Compound	Space group	System	Functional	Remark	Result
BiSbSeTe2	P1	neutral Se interstitial, 30-atom cell	r2SCAN meta-GGA	-	calculated occupied-unoccupied gap 0.188 eV
CoAl2O4	Fd-3m	Zn substituting for Co, 1 in 4	HSE06 hybrid DFT	-	calculated occupied-unoccupied gap 4.996 eV; total spin magnetic moment of the cell 3 Bohr magnetons; largest on-site spin moment 2.685 Bohr magnetons
aluminium fluoride (AlF3)	Cmcm	Ge(Al) (site 1 of 2), substitution level 1/6	PBEsol+D3(BJ)	-	calculated occupied-unoccupied gap 0.182 eV
ordered Sn0.375Ge0.625	P3m1	neutral V(Sn) (next to 3 Ge and 1 Sn), supercell size: 32 atoms	BLYP	-	calculated occupied-unoccupied gap 0.000 eV
ordered In0.75Ga0.25Se	P3m1	Br(Se) (site 1 of 4), substitution level 1/16	DFT-LDA	-	calculated occupied-unoccupied gap 0.000 eV
PbSnSe2	P1	-	HSE06 hybrid DFT	doubtful: the step to a band edge, which was taken from another method's bands, may not hold here	calculated occupied-unoccupied gap 0.000 eV
Mo4SSeTe6	P3m1	neutral V(Te) (site 3 of 6), supercell size: 36 atoms	DFT (PBE)	-	calculated occupied-unoccupied gap 0.000 eV
Ge4STe3	Pm	Bi substituting for Te (site 1 of 3), 16.7% Bi	DFT (PBEsol)	-	calculated occupied-unoccupied gap 0.000 eV
Ga2AlAsSb2	P3m1	neutral V(Al), supercell size: 24 atoms	DFT (PBEsol)	-	calculated occupied-unoccupied gap 0.000 eV
ordered W0.25Mo0.75Te2	Imm2	neutral V(Te) (site 2 of 4), supercell size: 24 atoms	r²SCAN+rVV10	-	calculated occupied-unoccupied gap 0.198 eV
strontium disilicide (SrSi2)	P4_332	Sb(Si), substitution level 1/16	r2SCAN meta-GGA	-	calculated occupied-unoccupied gap 0.000 eV
ordered Sn0.125Ge0.125Si0.75	P-42m	neutral Si(Ge), supercell size: 32 atoms	PW91	-	calculated occupied-unoccupied gap 0.166 eV
ordered Mg0.25Zn0.75O	Pm	N(O) (site 4 of 4), 25% N doping	PBE0	-	calculated occupied-unoccupied gap 0.000 eV
ordered Sc0.5Al0.5N	P3m1	Ge(N) (next to 3 Al and 1 Sc), substitution level 1/18	r²SCANh	-	calculated occupied-unoccupied gap 1.327 eV; total spin magnetic moment of the cell 1 Bohr magnetons; largest on-site spin moment 0.204 Bohr magnetons
ordered WS1.5Se0.5	C2/m	Bi(W) (next to 4 S and 2 Se), substitution level 1/8	HSE06 hybrid DFT	doubtful: the step to a band edge, which was taken from another method's bands, may not hold here	calculated occupied-unoccupied gap 0.000 eV
Cd5ZnSe6	R3	neutral V(Se) (site 1 of 4), supercell size: 24 atoms	AM05	-	calculated occupied-unoccupied gap 1.081 eV
MoTe2	-	neutral Mo vacancy in a sheet, 36-atom cell	HSE06 hybrid DFT	-	calculated occupied-unoccupied gap 0.501 eV; total spin magnetic moment of the cell 2 Bohr magnetons; largest on-site spin moment 0.463 Bohr magnetons
In6AlAs7	I-4m2	-	DFT (PBE)	-	calculated occupied-unoccupied gap 0.000 eV
BiIn2SbTe6	Cm	-	PBE+D3(BJ)	-	calculated occupied-unoccupied gap 0.000 eV
YSc3AlN5	Cm	Mn(Sc) (site 3 of 3), substitution level 1/9	DFT (PBEsol)	doubtful: the moment doesn't fit the electron count, so bands are partly filled on this k-mesh	calculated occupied-unoccupied gap 0.000 eV
indium antimonide (InSb)	P3m1	-	r²SCAN+D3(BJ)	-	calculated occupied-unoccupied gap 0.131 eV
α-cadmium orthotellurate	-	N(O) (site 2 of 3), 8.33% N doping	HSE06@PBE	-	calculated occupied-unoccupied gap 1.666 eV; total spin magnetic moment of the cell 1 Bohr magnetons; largest on-site spin moment 0.275 Bohr magnetons
ordered Sn0.25Si0.75	Fmm2	Ga(Sn), 12.5% Ga doping	revPBE	-	calculated occupied-unoccupied gap 0.000 eV
ordered W0.5Mo0.5Si2	P2	-	DFT-LDA	-	calculated occupied-unoccupied gap 0.000 eV